First-principles data

- NaScTi<sub>2</sub>O<sub>6</sub> (space group Pmc2<sub>1</sub>): PBE0 theoretical smallest direct band-gap energy E<sub>g</sub>,dir 5.35 eV, density ρ 4.16 g/cm3, decomposition energy ΔE<sub>d</sub> (compound minus competing phases) 15 meV/atom